With ωB97M-V//ωB97X-D3(BJ), we obtain for gaseous SnHMe2⁻ (anion of: hydridodimethyltin) a ground state multiplicity M of 1.

With ωB97M-V//ωB97X-D3(BJ), we obtain for gaseous GaFBr⁺ (cation of: bromofluorogallium) a ground state multiplicity M of 1.

Calculations on gaseous Sn(C5Me5)2 with ωB97M-V//PBE0-D3(BJ) yield an electronic ground-state spin multiplicity of 1.

With ωB97M-V//ωB97X-D3(BJ), we obtain for gaseous ReOF⁺ (cation of: fluorooxorhenium) a ground state multiplicity M of 4.

Calculations on gaseous Rh(hfac)(C2H4)2 (hfac: hexafluoroacetylacetonato) with ωB97M-V//PBE0-D3(BJ) yield an electronic ground-state spin multiplicity of 1.

Calculations on gaseous FeF2⁺ (cation of: iron difluoride) with ωB97M-V//ωB97X-D3(BJ) yield a ground state multiplicity M of 6.

Calculations on gaseous Mo(CO)2(PF3)⁻ (anion of: dicarbonyl(trifluorophosphine)molybdenum) with ωB97M-V//ωB97X-D3(BJ) yield a ground state multiplicity M of 2.

Calculations on gaseous CuClBr⁺ (rearranged, cation of: bromochlorocopper) with ωB97M-V//ωB97X-D3(BJ) yield a ground state multiplicity M of 1.

Calculations on gaseous Ge(SiH3)⁺ (cation of: (silyl)germanium) with ωB97M-V//ωB97X-D3(BJ) yield a ground state multiplicity M of 1.

Calculations on gaseous MnCp(CO)2(NMe3) with ωB97M-V//PBE0-D3(BJ) yield an electronic ground-state spin multiplicity of 1.

With ωB97M-V//ωB97X-D3(BJ), we obtain for gaseous AlH2(NEtMe2)⁻ (anion of: (ethyldimethylamine)dihydridoaluminium) a ground state multiplicity M of 1.

With ωB97M-V//ωB97X-D3(BJ), we obtain for gaseous FeMe2⁻ (anion of: dimethyliron) a ground state multiplicity M of 4.